Calculated properties

Crystal  Symmetry  Case  Method  E_f(VX) for the least electronegative element X [eV]  Change in net spin moment caused by a single vacancy [μ_B]
AlGe  P2₁/c  V_Al (q = 0) defect  r²SCAN  2.24  0.00
Ir₂Si  Pnma  V_Ir (q = 0) defect  r²SCAN  0.89  0.00